DFT results

* Ga5W2 (100) [P4/mbm, No. 127], 9.1 Å film: r2SCAN+rVV10 density of states within about 0.2 eV of the Fermi level 0.450 states/eV per atom
* VZrC2 (11-20) [R-3m, No. 166], 6.2 Å film: LDA density of states within about 0.2 eV of the Fermi level 0.437 states/eV per atom
* Cu2Al3 [P-3m1]: PBE density of states within about 0.2 eV of the Fermi level 0.248 states/eV per atom
* In2NP [P3m1, No. 156]: PBE+D3(BJ) density of states within about 0.2 eV of the Fermi level 0.117 states/eV per atom
* CuCo (11-20) [P-6m2, No. 187], 5.0 Å film: PBEsol density of states within about 0.2 eV of the Fermi level 1.127 states/eV per atom, spin polarisation near the Fermi level -69.87 %, largest spin moment on one atom 1.862 μB
* Al (110), 17.0 Å film: PBEsol+D3(BJ) (remark: doubtful) density of states within about 0.2 eV of the Fermi level 0.505 states/eV per atom
* K2NiF4-type CrSr2O4 (001), 19.1 Å film: PBE density of states within about 0.2 eV of the Fermi level 0.419 states/eV per atom, spin polarisation near the Fermi level 98.86 %, largest spin moment on one atom 1.845 μB
* TaN [P63/mmc, No. 194]: PBE density of states within about 0.2 eV of the Fermi level 0.259 states/eV per atom, mean Fermi velocity 4.791 10⁵ m/s
* L10 FeNi (101), 16.5 Å film: PBE density of states within about 0.2 eV of the Fermi level 0.779 states/eV per atom, spin polarisation near the Fermi level -57.45 %, largest spin moment on one atom 2.810 μB
* C54 TiSi2 (100), 9.5 Å film: r2SCAN+D3(BJ) density of states within about 0.2 eV of the Fermi level 0.481 states/eV per atom
* HfCo2Si2 (100) [I4/mmm, No. 139], 5.5 Å film: RPBE density of states within about 0.2 eV of the Fermi level 1.036 states/eV per atom
* AlAu2, film with its surfaces parallel to the (001) planes, about 9 Å thick: PBEsol density of states within about 0.2 eV of the Fermi level 0.312 states/eV per atom
* Al4Mg [P-1, No. 2]: PBE+D2 density of states within about 0.2 eV of the Fermi level 0.379 states/eV per atom
* Au (001), 6.2 Å film: revPBE+D3(BJ) density of states within about 0.2 eV of the Fermi level 0.322 states/eV per atom
* NiPdGe2 (100) [Pmn21, No. 31], 7.0 Å film: PBE density of states within about 0.2 eV of the Fermi level 0.463 states/eV per atom
* HfMoN2 [P-6m2], (11-20) surface, 5.9 Å film: PBEsol density of states within about 0.2 eV of the Fermi level 0.615 states/eV per atom